hexagonal AuV₄GeN₂ [P6̄m2, No. 187] was studied in DFT (r2SCAN), where its field gradient Vzz (Au) equals -23.4 ×10²¹ V/m², its field gradient's asymmetry (Au) equals 0.00, its quadrupole coupling size (Au) equals 310 MHz and its highest NQR line (Au) equals 155 MHz.